With HSE06, we obtain for Au1 Zn5 (space group P-62m) (pressure: 5 GPa) a minimum optical phonon frequency ω_min at the Γ point (imaginary modes negative) of 96.16 cm⁻¹. With HISS, we obtain for Hg6 Mg1 Te7 (space group R3m) a cell volume per atom of 34.4 A^3/atom. Calculations on ordered BeS0.5Se0.5 (space group P-4m2) (+0.8% [110] uniaxial strain) with CHGNet 0.3.0 (machine-learned potential) yield a strain energy E_s of 0.162 meV/atom and a longitudinal stress in uniaxial tension (+) or compression (−) of 0.361 GPa. With r2SCAN, we obtain for zinc titanium nitride (ZnTiN2) (space group I-42d) a lattice parameter a of 4.583 Å, a cell parameter along the c axis of 9.143 Å, a theoretical density of 4.886 g/cc, an average nearest-neighbor distance ⟨d_NN⟩ of 1.955 Å, a shortest center-to-vertex distance in the Ti coordination polyhedron of 1.925 Å and a largest Ti–ligand distance in the first coordination shell of 1.925 Å. With r2SCAN, we obtain for A15 Mo3Al a density of states N(E) averaged over approximately E_F ± 0.2 eV of 0.440 states/eV per atom. Calculations on Cd1 Ge1 K2 O4 (space group I-4) with PBEsol yield a VRH shear modulus G of 15.06 GPa, a Young's modulus E in the Hill approximation of 41.08 GPa, a second-order elastic constant C11 of 113.2 GPa, a second-order elastic constant C12 of 33.38 GPa and a second-order elastic constant C13 of 46.77 GPa. In the lab, AlAs (F-43m) shows a formation enthalpy of -28 kcal/mol. With HSE06, we obtain for NiAs-type AlAs (space group P63/mmc) (remark: doubtful: it includes the strain energy of another functional's geometry) a heat of formation of -0.33 eV per atom. Calculations on Ca2 O3 Sr1 (space group P-3m1) (pressure: 6 GPa) with r2SCAN yield a lattice parameter a of 3.425 Å, a cell parameter along the c axis of 8.419 Å, a theoretical density of 4.189 g/cc, an average nearest-neighbor distance ⟨d_NN⟩ of 2.408 Å, a shortest center-to-vertex distance in the O coordination polyhedron of 2.391 Å and a largest O–ligand distance in the first coordination shell of 2.495 Å. Calculations on Cu1 Fe1 N1 (space group P4/nmm) (pressure: 4 GPa) with PBEsol+DMFT yield a largest screened d-shell local moment in the paramagnetic phase of 4.073 μB and a maximum instantaneous local moment of a d shell of 4.174 μB. Calculations on As1 Ir1 Te1 (space group Pmn21) ((100)-plane biaxial strain: +2%, cell clamped out of plane) with optB86b-vdW yield a strain energy E_s of 15.67 meV/atom and a ⟨σ_∥⟩ (tension positive) of 5.779 GPa. With AM05, we obtain for Mo3 Ta5 (space group Cmmm) a cell volume per atom of 16.6 A^3/atom. With HISS, we obtain for MgHg2S3 (space group Imm2) a calculated band gap E_g of 1.92 eV. Calculations on Sr2Ni2Si5Ge (space group Amm2) with vdW-DF-cx yield a density of states N(E) averaged over approximately E_F ± 0.2 eV of 0.317 states/eV per atom. With r2SCAN, we obtain for Hf2PdAg3 (space group P4mm) a phonon-limited basal-plane resistivity at 300 K of 31.04 μΩ cm, a phonon-limited resistivity along the c axis at 300 K of 95.63 μΩ cm, a total EPC strength λ of 0.395 and an electron mean free path at 300 K of 7.156 nm. Calculations on CsBe4P3 (space group P4/mmm) with LDA yield a calculated lowest direct bandgap of 0.832 eV. With RS-DDH+SOC, we obtain for Al1 La1 Se2 (space group Pmn21) a calculated lowest direct bandgap of 1.748 eV. Calculations on C54 titanium digermanide with HSE03 yield a minimum optical phonon frequency ω_min at the Γ point (imaginary modes negative) of 94.67 cm⁻¹. Calculations on Cd3HgZn2Te6 (space group P3m1) with HISS+SOC yield a θ_D from elastic constants of 182.9 K. Calculations on Ba1 Hg1 Rb1 Sb1 (space group F-43m) with PBEsol yield a compression modulus of 25 GPa. With PBEsol, we obtain for Au1 N1 Ti3 (space group Pm-3m) ((001)-plane biaxial strain: +3%, cell clamped out of plane) a net spin moment of 0.14 μB per atom. Calculations on Ag2 Au1 Ca1 Y2 (space group I4mm) with HSE06 yield a cell volume per atom of 24.4 A^3/atom. Calculations on ordered Mo0.375W0.625 (space group Pmm2) with PET-OMAD-S (machine-learned potential) yield a compression modulus of 287 GPa. With r2SCAN, we obtain for Ca1 Cd1 O2 (space group P3121) a theoretical density of 4.727 g/cc, an average nearest-neighbor distance ⟨d_NN⟩ of 2.183 Å, a lattice parameter a of 5.741 Å, a cell parameter along the c axis of 6.811 Å and a mean Ca-site bond distance (CN = 4) of 2.264 Å. With PET-OMAD-S (machine-learned potential), we obtain for scandium orthoarsenate (ScAsO4) (space group P21/c) (remark: without LO-TO splitting) a maximum zone-center phonon frequency (no LO-TO splitting) of 754 cm⁻¹. Calculations on LaNaOTe (space group P4/nmm) with PBEsol yield a compression modulus of 54 GPa. With r2SCAN+rVV10, we obtain for O8 Sr1 W2 Zn1 (space group I-4) (remark: doubtful) a hole effective mass m_h* harmonically averaged over directions of 2.077 m_e. Calculations on HfAu2Cu (space group P4/mmm) with HSE06 yield a calculated band gap E_g of 0.00 eV. With PET-OMat-S (machine-learned potential), we obtain for Co2 Mg1 N1 Ni1 (space group P4/mmm) a VRH shear modulus G of 80.08 GPa, a Young's modulus E in the Hill approximation of 205.0 GPa, a second-order elastic constant C11 of 286.7 GPa, a second-order elastic constant C12 of 76.78 GPa, a second-order elastic constant C13 of 94.74 GPa and a second-order elastic constant C33 of 293.7 GPa. With r2SCAN, we obtain for Al5 As5 Ga1 P1 (space group P3m1) (remark: without LO-TO splitting) a maximum zone-center phonon frequency (no LO-TO splitting) of 443 cm⁻¹. With PBE0, we obtain for Cu2 S1 Se3 Si1 Zn1 (space group Cm) (-0.8% (001) biaxial strain) a minimum optical phonon frequency ω_min at the Γ point (imaginary modes negative) of 68.64 cm⁻¹. With r2SCAN+rVV10, we obtain for Pb2 Se3 (space group R-3m) a heat of formation of -0.36 eV per atom. Calculations on ordered Sr0.5Ca0.5Te (space group R-3m) with PBEsol yield a compression modulus of 38 GPa.